Simulation summary

1. tetragonal HgBeSe2 (I-42d): r²SCAN + SOC intrinsic electron or hole concentration at 900 K 9.6e+15 per cm³